Calculated properties

ordered In0.125Al0.875N [Cm, No. 8], W-on-In substitution (WIn), atomically ordered alloy; r2SCAN with HSE06 band edges (remark: such peaks were too low in GaN); PL band maximum ħω_max for radiative capture of a VBM hole in charge state +1: 1.61 eV
Al2Cu [I4/mcm, No. 140], He interstitial defect (He_i), most stable site, He next to 2 Al, host Al displaced off the lattice sites, He taken from He gas; RPBE on rescaled r2SCAN geometries (remark: not checked against measurements); solution energy without ZPE correction: 2.20 eV; E_sol incl. r2SCAN ZPE: 2.27 eV
cesium–platinum neutral-atom pair in isolation, lowest state found, impact parameter b = 0, vs. E_cm; scalar-relativistic MP2 (remark: not checked against measurements; less sure, as one determinant describes the pair poorly); apsis of the collision at 1000 eV: 0.776 Å
Cu [Fm-3m, No. 225], decohesion at a (111) layer of osmium atoms substituting for copper, Os areal density 4.52 nm⁻², i.e. 1 per 4 in-plane primitive cells, uncharged cell, interlayer spacing 2.06 Å at the cut; r2SCAN; cohesive stress at a rigid separation of 0.25 Å: 22.0 GPa; cohesive stress at a rigid separation of 0.45 Å: 25.9 GPa; cohesive stress at a rigid separation of 0.65 Å: 24.6 GPa; cohesive stress at a rigid separation of 0.9 Å: 20.1 GPa; cohesive stress at a rigid separation of 1.4 Å: 11.6 GPa; cohesive stress at a rigid separation of 2.2 Å: 4.17 GPa